## ScPtZnIn [F-43m]
r2SCAN meta-GGA results
CIE L*: 76
a*: 1
yellowness (b*): 8
chroma C*: 8

## Ni₄SiZn [C2/m]
r2SCAN meta-GGA results
CIE L*: 79
a*: 1
yellowness (b*): 10
chroma C*: 10

## InY₃ [P6₃/mmc]
r2SCAN meta-GGA results
CIE L*: 75
a*: 1
yellowness (b*): 6
chroma C*: 6

## Al₄BaCa [P3̄m1]
r2SCAN meta-GGA results
CIE L*: 80
a*: 4
yellowness (b*): -3
chroma C*: 5

## YScNi2Ga2 [P-3m1]
r2SCAN meta-GGA results
CIE L*: 76
a*: 7
yellowness (b*): 9
chroma C*: 11

## Au₂C₃N₃Sc₈ [P3̄m1]
r2SCAN meta-GGA results
CIE L*: 75
a*: -1
yellowness (b*): 16
chroma C*: 16

## PdPt₅Sc₄ [C2/m]
r2SCAN meta-GGA results
CIE L*: 77
a*: -2
yellowness (b*): 3
chroma C*: 4

## Ag₃RuY₄ [P4/mmm]
r2SCAN meta-GGA results
CIE L*: 75
a*: -2
yellowness (b*): 14
chroma C*: 14

## AlCuSr [C2/m]
r2SCAN meta-GGA results
CIE L*: 81
a*: 2
yellowness (b*): 6
chroma C*: 6

## PtAu [R-3m]
r2SCAN meta-GGA results
CIE L*: 84
a*: -1
yellowness (b*): 5
chroma C*: 5

## GaZn₁₅ [P6̄m2]
r2SCAN meta-GGA results
CIE L*: 91
a*: 0.00
yellowness (b*): -4
chroma C*: 4

## CoHfSi [P4/nmm]
r2SCAN meta-GGA results
CIE L*: 78
a*: 0.00
yellowness (b*): 15
chroma C*: 15

## BaPV [P4/nmm]
r2SCAN+rVV10 results
CIE L*: 67
a*: 3
yellowness (b*): 6
chroma C*: 6

## SrCu2Sn2 [I4/mmm]
r2SCAN meta-GGA results
CIE L*: 72
a*: -1
yellowness (b*): -8
chroma C*: 8

## In₂Ir₃Ta [P4/mmm]
r2SCAN meta-GGA results
CIE L*: 78
a*: 1
yellowness (b*): 4
chroma C*: 4

## SSi₃Th₄ [I4/mmm]
r2SCAN meta-GGA results
CIE L*: 72
a*: 1
yellowness (b*): 0.00
chroma C*: 2